AlBi4In3 in R3m; HSE06; density of electronic states g(E) within roughly 0.2 eV on either side of the Fermi level: 0.034 states/eV per atom
AlMoN2Ti2 in Imm2; GGA-PBEsol; density of electronic states g(E) within roughly 0.2 eV on either side of the Fermi level: 0.636 states/eV per atom; shear modulus (VRH average): 80.39 GPa; polycrystalline Young's modulus (Hill): 212.7 GPa; ν (Hill average): 0.323; longitudinal wave speed c_L in a polycrystal: 7.301 km/s; shear sound speed (polycrystalline): 3.732 km/s
Ag2S4SnZn in I-42m, (001) plane strained biaxially by +0.5%; BEEF-vdW; frequency of the lowest Γ-point optical mode (negative values denote imaginary frequencies): 42.72 cm-1
HfSe in P-6m2, in the unit cell of TiSe; PET-OMat-S (machine-learned potential) (remark: without LO-TO splitting); highest Γ-point phonon frequency: 275 cm-1
Ga2InZn in P4/mmm, in the unit cell of InGa2Sn; r²SCAN (remark: without LO-TO splitting); highest Γ-point phonon frequency: 119 cm-1
A15 AuTa3, (001) plane strained biaxially by +1%; r²SCAN (remark: without LO-TO splitting); highest Γ-point phonon frequency: 224 cm-1
C5Si4Sn in I-4m2; mBEEF (remark: doubtful); hole conductivity effective mass (directional harmonic mean): 0.528 m₀
As3Ga2In2Sb in P3m1; r²SCAN; volume per atom: 27.2 Å^3/atom
CuGaSr2 in R3m; GGA-PBEsol; E_f: -0.24 eV atom⁻¹
AsAuC2Mo4 in P-6m2, in the unit cell of Ta4AuC2As; HSE06; theoretical bandgap: 0.00 eV
Ag2I4S in I4/m; r²SCAN; volume per atom: 34.8 Å^3/atom
Ti2CuPd5 in I4/mmm, -3.6% biaxial strain in the (001) plane, other dimensions held; r²SCAN; average distance from each atom to its closest neighbor: 2.670 Å; minimum distance from Pd to its nearest neighbors: 2.670 Å; first-shell Pd bond distance (max.): 2.674 Å
Ge5Pb3 in Pmm2; OFR2; volume per atom: 28.9 Å^3/atom
Al8AsN7 in F-43m; r²SCAN; volumetric mass density: 3.440 g/cm^3; average distance from each atom to its closest neighbor: 1.938 Å; length of lattice vector a: 9.088 Å; mean nearest-neighbour (NN) distance of arsenic for a coordination number of 4: 2.186 Å; mean nearest-neighbour (NN) distance of nitrogen for a coordination number of 4: 1.941 Å
Cu4LiSc in F-43m; PET-OMAD-S (machine-learned potential); shear modulus (VRH average): 44.18 GPa; polycrystalline Young's modulus (Hill): 115.5 GPa; C11: 145.1 GPa; C12: 77.02 GPa; C44: 52.61 GPa; ν (Hill average): 0.307
TiIrCu in Cmcm, at 5 GPa; v2-sregTM; density of electronic states g(E) within roughly 0.2 eV on either side of the Fermi level: 0.360 states/eV per atom